Calculated properties

HSE gives Fe on In's site in bixbyite In2O3 (space group Ia-3) (charge 0, spin 5/2, on the In site with 6 O at a mean 2.19 Å, about C2 symmetry, nucleus: In with 6 O at 2.17 to 2.21 Å, 3.8 Å from the atom with the most spin, mean of 2 alike) (remark: the isotropic part lacks core polarization) a ¹¹⁵In isotropic hyperfine constant of 3.04 MHz and a ¹¹⁵In anisotropic HF coupling A_aniso (A∥ = A_iso + 2A_aniso) of 0.62 MHz.
PBEsol on HSE06 geometries gives a Ga vacancy next to Al at the Ga position (V(Ga)–Al(Ga)) in monoclinic InGaZnO4 (space group P2/m) (Ga and Zn ordered in rows, charge -2, spin 1/2, about Cs symmetry, nucleus: In with 6 O at 2.16 to 2.24 Å, 3.08 Å from the atom with the most spin) (remark: the isotropic part lacks core polarization) a ¹¹⁵In isotropic hyperfine constant of -11.6 MHz and a ¹¹⁵In anisotropic HF coupling A_aniso (A∥ = A_iso + 2A_aniso) of -0.32 MHz.